{"formula": "MgCdZnHgSe4", "sg": "Pmm2", "xc": "HSE", "theoretical minimum direct band gap [eV]": 1.567}
{"formula": "As2S3", "sg": "P21/m", "case": "on the lattice of Sb2S3", "xc": "HSE06+D3(BJ)", "theoretical minimum direct band gap [eV]": 1.133, "hole eff. mass (directional harmonic avg.) [m_e]": 0.414, "median optical transition energy E_med [eV]": 2.515, "lab value": "unstrained As2S3 (phase not stated): smallest direct gap = 2.9 eV (single crystal, 10 K, strong direct-transition edge, optical absorption)"}
{"formula": "Mg2 S4 Sn1", "sg": "I4̄2m, #121", "xc": "B1WC", "theoretical minimum direct band gap [eV]": 3.589, "lab value": "Mg2 S4 Sn1 (orthorhombic, Pnma): band gap = 2.05 eV (approximate)"}
{"formula": "CH₃SiNO", "sg": "Pnma, #62", "case": "at 4 GPa", "xc": "DD-r2SCANH", "theoretical minimum direct band gap [eV]": 8.626}
{"formula": "Mo1 Se6 W2", "sg": "P6̄m2, #187", "case": "under biaxial strain of +1.5% in the (0001) plane, other dimensions fixed", "xc": "evGW0@r2SCAN", "theoretical minimum direct band gap [eV]": 1.901}
{"formula": "Ge1 O2", "sg": "C2/m, #12", "xc": "DD-RSH-CAM+SOC", "theoretical minimum direct band gap [eV]": 9.442, "lab value": "Ge1 O2 (rutile, P42/mnm): band gap = 4.68 eV"}
{"formula": "Ag3 As2 Cs1 Rb2", "sg": "R3̄m, #166", "case": "(0001) plane strained biaxially by -4.5%", "xc": "DD-RSH-CAM", "theoretical minimum direct band gap [eV]": 2.062}
{"formula": "Li2 O7 Si3", "sg": "Pbcm, #57", "xc": "AM05", "theoretical minimum direct band gap [eV]": 5.602}